Simulation summary

| compound | symmetry | case | theory | work function [eV] | expt. |
|---|---|---|---|---|---|
| hexagonal Fe6Ge2Si(20-21) | P-62m, hexagonal | - | r2SCAN | 4.41 | - |
| tetragonal LaPtGe(110) | I4_1md, tetragonal | - | r2SCAN | 3.60 | - |
| orthorhombic Sr3Zn4(001) | Immm, orthorhombic | - | r2SCAN | 2.44 | - |
| tetragonal Pd2Si (palladium silicide) | I4/mmm, tetragonal | (100)-oriented surface | r2SCAN | 4.83 | Pd2Si (P-62m): work function = 5.1 eV (approximate mid-value of reported values) |
| tetragonal Ag8Se(301) | I4/mmm, tetragonal | - | r2SCAN+rVV10 | 4.60 | - |
| Mn3Si | Pm-3n | (310) surface | r2SCAN | 4.05 | - |
| Sc2ZrN3 | Immm | (103) surface | r2SCAN | 2.10 | - |
| orthorhombic Fe5Pt(021) | Cmmm, orthorhombic | - | r2SCAN | 3.94 | - |
| RbTl2Sn2 | I4/mmm | (100) surface | r2SCAN+rVV10 | 3.54 | - |
| tetragonal Ti3Si(310) | P4_2/n, tetragonal | - | PBEsol | 3.74 | - |
| monoclinic CuGe2As3(010) | Cc, monoclinic | - | PBEsol | 4.65 | - |
| monoclinic Ba2Mg3Si4(20-1) | C2/m, monoclinic | - | r2SCAN | 2.84 | - |
| Sc3P2S | Immm | (010) surface | r2SCAN | 3.36 | - |
| L12 ScGa3(211) | Pm-3m, cubic | - | r2SCAN | 4.00 | - |
| rhombohedral MgTi3Co4(01-18) | R-3m, rhombohedral | - | r2SCAN | 4.33 | - |
| Nb8In | I4/mmm | (210) surface | r2SCAN | 3.92 | - |